Simulation summary

the reaction RhCl(CO)* → Rh(CO)* + Cl* on Rh(111) was studied in optB88-vdW//rev-vdW-DF2 (remark: the same calculation in rev-vdW-DF2 missed its lab check), where its activation barrier from the adsorbed reactant equals 0.45 eV.
the fifth transition state in the aqueous cleavage of the Si-N bond of Si(NH2)2(OH)-NHSiH3 (a cluster model of silicon nitride) by two HF (3 further explicit waters, etchant at 1 mol/L, its parts already together, associative path; at this point: H transfer) was studied in ωB97M-V/SMD//B3LYP-D4, where its Si-N Wiberg bond order (bond to the leaving group) equals 0.41, its intrinsic atomic orbital charge on the central Si equals 1.85 e and its intrinsic atomic orbital charge on the leaving N equals -0.94 e.
Within r²SCAN+rVV10, a 5-atom Pt cluster on TiN(111), with a full layer of NH in the places of the next N (remark: an idealized termination; this method missed its lab check; reactions weren't searched for, so a lower one may exist) is found to have an energy of a form that breaks surface bonds, relative to the lowest intact form of -0.28 eV.
Within r²SCAN + Boltzmann transport with a constant mean free path, HfCuGa [P6_3/mmc, #194] (relaxed using the r2SCAN functional) (remark: this method missed its lab check; the lattice has imaginary phonons at 295 K in one or more functionals) is found to have an apparent carrier density from the size of the mean Hall coefficient at 295 K of 2.92 ×10²² cm⁻³ and a Hall mobility at 295 K per nm of mean free path of 2.04 cm²/(V s).
Within HSE06 (relaxed in HSE06), interstitial molecular O2 in amorphous indium gallium oxide (In:Ga = 1:5) (site bordering a void, geometry at charge 0: spin-triplet O2, both O atoms without metal bonds) (remark: a learned potential made the glass; not checked against measurements, and a related check on crystals missed; one site in one model; includes a lasting rearrangement of the glass) is found to have an effective correlation energy U of 0.35 eV.
breakdown of Al(CH3)3I already adsorbed on Al-terminated θ-CuAl2(001) into co-products Al(CH3)2I* and CH3* was studied in optB88-vdW//rev-vdW-DF2 (remark: the same calculation in rev-vdW-DF2 missed its lab check), where its activation barrier from the adsorbed reactant equals 0.34 eV.
Within TASK on r²SCAN geometries, GaAs (F-43m) with Cd on 3.7% of the Ga sites (8.1×10²⁰ cm⁻³) (periodic array of neutral dopants, at the undoped r2SCAN lattice, no spin-orbit coupling) (remark: not checked against measurements) is found to have a computed band gap of the undoped host of 1.543 eV.
gaseous Fe(CO)2(OH2) (name: aquadicarbonyliron) was studied in ωB97M-V//ωB97X-D3(BJ) (remark: not checked against measurements; spin-contaminated), where its adiabatic ionization energy equals 5.75 eV.